A neutral vacancy on the barium sublattice in Cs2BaThS4 (P2/m, monoclinic) (cell size N_atoms = 32) was studied in DFT (PBEsol) (remark: doubtful: the moment doesn't fit the electron count, so bands are partly filled on this k-mesh), where its net magnetic moment of the simulation cell (spin only) equals 1.833 μ_B and its highest spin moment of any atom equals 0.201 μ_B.
Within r²SCAN+D3(BJ), a neutral Na vacancy in NaGaAs (C2/m) (36-atom cell) (remark: doubtful) is found to have a net magnetic moment of the simulation cell (spin only) of 0.156 μ_B and a highest spin moment of any atom of 0.007 μ_B.
A neutral W vacancy in Ba3WO5Cl2 (P21/m) (44-atom cell) was studied in LDA+U, where its net magnetic moment of the simulation cell (spin only) equals 2 μ_B and its highest spin moment of any atom equals 0.489 μ_B.
Within mTASK, potassium on the strontium site in SrCa2WN4 (Pmn2_1, orthorhombic) (1 out of 4) is found to have a net magnetic moment of the simulation cell (spin only) of 1 μ_B and a highest spin moment of any atom of 0.230 μ_B.
Iron on the titanium site (6-fold site) in Ti4AlN3 (P6_3/mmc, hexagonal) (Fe doping level: 4.17%) was studied in r²SCAN+rVV10 (remark: doubtful: the moment doesn't fit the electron count, so bands are partly filled on this k-mesh), where its net magnetic moment of the simulation cell (spin only) equals 4.4 μ_B and its highest spin moment of any atom equals 3.415 μ_B.
Zinc on the tantalum site in wolframite-type gallium orthotantalate (P2/c, monoclinic) (1 out of 4) was studied in r²SCAN+rVV10, where its net magnetic moment of the simulation cell (spin only) equals 3 μ_B and its highest spin moment of any atom equals 0.756 μ_B.
Al substituting for Ge in GeO2 (I-4) (1 in 12) was studied in r2SCAN meta-GGA, where its net magnetic moment of the simulation cell (spin only) equals 1 μ_B and its highest spin moment of any atom equals 0.418 μ_B.
Within rVV10, iron on the molybdenum site (site 3 of 4) in Mo2SSe3 (Pmm2, orthorhombic) (1 out of 8) is found to have a net magnetic moment of the simulation cell (spin only) of 2 μ_B and a highest spin moment of any atom of 1.938 μ_B.